an In vacancy near the interface of amorphous HfO2 on amorphous In3GaZn2O8, 3.2 Å into the amorphous In3GaZn2O8 from interface 1 by HISS (remark: one site in one model; a metastable level in HSE06; the glass itself may hold the carrier; the same calculation in HSE06 missed its lab check) -> (-1/-2) charge transition level above the VBM of amorphous In$_3$GaZn$_2$O$_8$ 2.72 eV
interstitial H near the a-Al$_2$O$_3$/a-In$_3$GaZn$_2$O$_8$ interface, on the a-In$_3$GaZn$_2$O$_8$ side, 2.1 Å from interface 1, bonds: 1 O at charge +1, 1 In and 1 Zn at charge -1 by r2SCAN (remark: one site in one model; one charge is only metastable; includes a wider rearrangement of the stack; the same calculation in HSE06 missed its lab check) -> (+1/-1) charge transition level above the VBM of amorphous In$_3$GaZn$_2$O$_8$ 2.44 eV